First-principles data

Formula  Symmetry  Case  Theory  Result
La₂TeS₂  Immm  -  HSE06  calculated smallest valence-to-conduction band separation at the same k-point 3.00 eV; calculated Eg^SOC 2.69 eV; calculated spin-orbit-corrected direct band-gap energy 2.87 eV
RhSbS  Pmn2₁  -  r2SCAN shifted to the HSE06 gap  refractive index na at 589 nm 5.36; refractive index at 589 nm for light polarized along b 5.30; refractive index nc at 589 nm 5.23
TbSnGe  Cmcm  119Sn Mössbauer spectrum  r²SCAN  isomer shift at Sn nuclei (CaSnO₃ or SnO₂ standard) 2.08 mm/s; electric quadrupole splitting at the tin nucleus 1.51 mm/s; electric field gradient Vzz at Sn -18.1 ×10²¹ V/m²; Sn-site field-gradient asymmetry parameter 0.16
Rb₂PaNp₂Se₆  C2/m  -  r2SCAN+rVV10  number of electrons in occupied 4p states per Rb atom 6.0; mean energy of the filled rubidium 4p states measured from the valence band edge -11.92 eV; number of electrons in occupied 6d states per Pa atom 2.4; number of electrons in occupied 5f states per Pa atom 1.8; mean energy of the filled protactinium 5f states measured from the valence band edge -1.00 eV; number of electrons in occupied 6d states per Np atom 1.9
Ca₂Al₃  Fdd2  -  r²SCAN  mean atoms-in-molecules (AIM) basin volume for Ca 15.7 Å^3; mean atoms-in-molecules (AIM) basin volume for Al 30.4 Å^3
Cu₃S₂F₂  P2₁/c  -  HSE06  calculated band gap 1.27 eV
HfFePt₂  I4/mmm  -  r²SCAN  modulus of the Hf atomic spin moment with SO coupling 0.16 Bohr magnetons; modulus of the Fe atomic spin moment with SO coupling 2.98 Bohr magnetons; net spin magnetisation including spin-orbit coupling 2.83 μB per formula unit
HfFe₅P₃  P2₁/m  -  r²SCAN  net spin magnetisation including spin-orbit coupling 4.91 μB per formula unit
Mg₅Rh₆Sn  Cmmm  -  r²SCAN  intensity reflection coefficient at 450 nm 51 %; intensity reflection coefficient at 550 nm 53 %; intensity reflection coefficient at 633 nm 57 %; intensity reflection coefficient at 650 nm 57 %
KEuGe₂O₆  C2/c  -  r²SCAN  NV (300 K) 6.8e+20 cm^-3; ΔE to next VB (same spin) 0.00 eV; absolute VBM↑–VBM↓ separation 0.64 eV
Ba2ScIrO6  Fm-3m  -  r²SCAN  bulk modulus divided by modulus of rigidity 1.77; speed of longitudinal sound waves 6.21 km/s; transverse speed of sound 3.52 km/s; average elastic wave velocity vm 3.92 km/s; Debye temperature 489 K; minimal lattice thermal conductivity (k_min) 1.3 W/(m K)
Sc₃AsSe₂  C2/m  -  r²SCAN  elastic constant C44 68.0 GPa; elastic constant C55 68.1 GPa; elastic constant C66 54.2 GPa; elastic constant C15 -20.0 GPa; elastic constant C25 20.1 GPa; elastic constant C35 0.0 GPa